- monoclinic NaCd2InS4 (Cm): r2SCAN meta-GGA G_VRH 12.86 GPa, E_VRH 35.45 GPa, Poisson's ratio (Voigt–Reuss–Hill average) 0.378, polycrystalline longitudinal elastic wave velocity v_l 4.084 km/s, S-wave velocity of the polycrystalline material 1.809 km/s, Debye temperature from elastic constants 205.4 K
- orthorhombic TaMn4Cr (Amm2): DFT (PBEsol) average DOS within approximately ±0.4 eV of the Fermi level 1.112 states/eV per atom, spin polarisation of the electronic states near the Fermi level 35.05 %, maximum local spin moment 2.332 μB, mixing energy relative to TaCr5 and TaMn5 in the Cmmm structure -32.88 meV/atom
- tetragonal ordered W0.5Mo0.5Al (P4mm), (110) slab, film thickness 4.6 Å: HSE03+SOC (remark: doubtful: it includes the strain energy of another functional's geometry) surface energy per unit area 1.89 J/m^2
- monoclinic In7AsSb6 (Cm), Pb_In defect (site 7 of 7), 1 out of 21: PET-MAD-S 1.6 (machine-learned potential) energy of substitution 0.85 eV
- tetragonal TaWMo3 (I4mm), Nb_W defect, 1 out of 5: r2SCAN+SOC average DOS within approximately ±0.4 eV of the Fermi level 0.403 states/eV per atom
- trigonal ZrNb3CN3 (P3m1), neutral V_C defect, 32-site supercell: HSE06 hybrid DFT average DOS within approximately ±0.4 eV of the Fermi level 0.284 states/eV per atom
- monoclinic ordered Cd1.5Zn0.5SnO4 (Pm), neutral V_O defect (site 3 of 8), 28-atom cell, μ_i = μ_i(pure element): r2SCAN+D3(BJ) E_f 4.04 eV
- rhombohedral Sc3Ni8In (R3m), Mg_In defect, 1 out of 4: DFT (PBEsol) energy of substitution 0.07 eV
- orthorhombic SrAg2GeS4 (I222), Na_Ag defect, 1 out of 8: SG4 energy of substitution -1.50 eV
- BaBe2ZnB2O6F2 (P-3), N substituting for O, 5.56% N: r2SCAN meta-GGA calculated widest band gap in the vicinity of the Fermi level 3.506 eV, calculated gap between the highest occupied and lowest unoccupied levels 1.672 eV
- Mo3MnGa2C2 (P3m1), (11-20) surface, 4.5 Å film: r2SCAN meta-GGA magnetic moment 0.46 Bohr magnetons per atom
- rhombohedral Ta2Co3Au2 (R-3m), neutral V_Au defect, 28-site supercell: r2SCAN+rVV10 (remark: doubtful) spin polarisation of the electronic states near the Fermi level -2.08 %, M_tot per cell 6.933 μB, maximum local spin moment 1.653 μB
- tetragonal MnCo8 (I4/mmm): PET-OMat-S (machine-learned potential) G_VRH 77.31 GPa, E_VRH 198.9 GPa, elastic stiffness constant C11 279.3 GPa, elastic stiffness constant C12 65.70 GPa, elastic stiffness constant C13 124.6 GPa, elastic stiffness constant C33 208.1 GPa
- cubic LaAuSn (F-43m), (110) slab, film thickness 4.9 Å: HSE06 hybrid DFT VBM depth below vacuum 3.36 eV
- hexagonal tin (P63/mmc), (0001) slab, 3.8 Å layer with hydrogen surface passivation: WC electron affinity 4.30 eV
- triclinic TaSn2S4Se2 (P1), neutral V_Se defect (next to 1 Sn and 2 Ta), 36-site supercell: HSE06+D3(BJ) average DOS within approximately ±0.4 eV of the Fermi level 0.156 states/eV per atom